Computed values

Ge2 Ni1 Yb1 (Immm, no. 71) by r2SCAN → DOS at EF 0.62 per eV per atom
Ba5 Pt1 Se4 (I4/mmm, no. 139) by r2SCAN+rVV10 → bulk/shear modulus ratio 1.79, longitudinal speed of sound 3.56 km s⁻¹, vt 2.01 km s⁻¹, Debye velocity 2.24 km s⁻¹, TD 203 K, minimum lattice thermal conductivity 0.39 W/m-K
Ca1 Li2 Se4 Zr1 (P2/m, no. 10) by r2SCAN → E_above_hull 44 meV atom⁻¹, crystal binding energy relative to isolated atoms 4.32 eV atom⁻¹, density 4.32 g/cm³
Au1 Ba4 Rh1 Zn2 (P-6m2, no. 187) by r2SCAN+rVV10 → Vzz at the Rh nucleus 7.14 ×10²¹ V/m², ηQ(Rh) 0.00
C6 Cr1 K3 N6 (P21/c, no. 14) by r2SCAN → me* (DOS) 1.9 m0, conduction-band effective DOS at room temperature 6.7e+19 cm^-3, E(next same-spin CB) − E(lowest CB) 0.00 eV, spin splitting between the conduction band edges 2.09 eV, mh* 35 m0, valence band DOS mass 14 m0
ZrCr5P3 (P21/m) by r2SCAN → DOS at EF 0.42 per eV per atom
O3 Os1 Pb1 (Fd-3m, no. 227) by r2SCAN → DOS at EF 0.47 per eV per atom
Ba3 Co1 Mn2 O9 (C2/m, no. 12) by r2SCAN+U → maximum spin moment within an atomic sphere 2.56 Bohr magnetons
Ca12Ni6In (Im-3) by r2SCAN → V/N 27.0 A^3/atom
Mg2 O1 S1 (Pmmn, no. 59) by r2SCAN + SOC → SOC-induced valence-band spin splitting 0.00 meV, spin-splitting parameter α of the valence band 0.00 eV Å, conduction band spin-splitting energy 0.00 meV, spin-splitting coefficient α for conduction electrons 0.00 eV Å
Bi1 Cs1 Li6 O6 (R-3m, no. 166) by r2SCAN → mean net atomic charge of Cs from Bader analysis 0.76 e, mean net atomic charge of Li from Bader analysis 0.89 e, mean net atomic charge of Bi from Bader analysis 2.50 e, mean net atomic charge of O from Bader analysis -1.43 e
Be1 F3 H4 N1 (P21/c, no. 14) by r2SCAN → r²SCAN energy gap without spin-orbit interaction 7.73 eV